Simulation summary

| Formula | Space group | System | Functional | Remark | Result | lab value |
|---|---|---|---|---|---|---|
| La24In7SbO48 | Cm | (11-1) surface | r²SCAN | - | surface energy 0.93 J/m2 | - |
| rubidium diuranate | No. 14 | - | r²SCAN | - | density 6.41 g/cm³; energy above competing phases 12 meV/atom; cohesive energy 5.99 eV/atom | - |
| LaNi4Si | Cmmm | (221) surface, no spin | DFT-LDA | - | surface energy 1.94 J/m2 | - |
| Fe3P | I-4 | - | r²SCAN | - | formation energy -0.26 eV/atom | formation enthalpy = -39 kcal/mol (298 K) |
| Tl2ZrTe3 | P21/m | - | HSE | - | theoretical band gap 0.24 eV | - |
| Bi₁₄CrO₂₄ | No. 1 | - | r²SCAN | - | magnetic moment 0.00 μB/atom | - |
| YCu₄Si₂ | No. 65 | - | RPBE | - | adsorption energy of H by RPBE -0.22 eV | - |
| tetragonal strontium molybdate(VI) | - | - | a search for surface states (r²SCAN) | - | theoretical semilocal surface band gap 4.10 eV | - |
| BaZr₄S₈ | No. 166 | - | r²SCAN | - | bulk modulus 41 GPa | - |
| Zr₂Fe₃Ni₄ | No. 12 | - | r²SCAN | - | density 8.12 g/cm³; energy above competing phases 57 meV/atom; cohesive energy 5.14 eV/atom; states at Fermi level 0.71 per eV per atom | - |
| Zr4AlN2 | P63/mmc | (10-10) surface | r²SCAN | - | surface energy 1.78 J/m2 | - |
| K2AgAs | Cmcm | - | HSE | - | theoretical band gap 1.82 eV | - |
| Y₄P₃Se | No. 139 | - | r²SCAN | - | shear modulus 64 GPa; Young's modulus 155 GPa | - |
| CuAlTeS | No. 9 | - | r²SCAN | - | formation energy -0.65 eV/atom | - |
| Sn₄TeSe₃ | No. 6 | - | HSE | - | theoretical band gap 0.86 eV | - |
| CaLaFeSbO6 | P1 | (11-2) surface | r²SCAN+U | with the H2O and NH3 split | adsorption energy of H2O on a metal or metalloid ion less that of NH3 -0.52 eV | - |
| Sc₂Mg₂Ag | No. 139 | (001) surface | r²SCAN | - | work function 3.24 eV | - |
| Mo₂Si | No. 140 | (101) surface | r²SCAN | - | work function 4.28 eV | - |
| Mg₂MnWO₆ | No. 146 | - | r²SCAN+U | - | largest atomic moment 4.10 μB; magnetisation 0.00 T; lead of parallel spins over the best other order -3 meV per magnetic atom | - |
| CePd7Au4 | P-1 | - | r²SCAN | - | formation energy -0.37 eV/atom | - |
| B2 ScRu | Pm-3m | - | r²SCAN+rVV10 | - | magnetic moment 0.00 μB/atom | - |
| FeSi-type PtGa | - | (110) surface | r²SCAN | - | surface energy 1.31 J/m2 | - |
| CdI2-type hafnium(IV) telluride | - | scheme: MBD-FI, parts: layers | HSE06 without dispersion (on r²SCAN+D4's structures) | - | exfoliation energy in HSE06 without a dispersion term 1.0 meV/Å² | - |
| Cu₂Al₂Te₃S | No. 5 | - | r²SCAN | - | density 4.99 g/cm³; energy above competing phases 35 meV/atom; cohesive energy 3.62 eV/atom | - |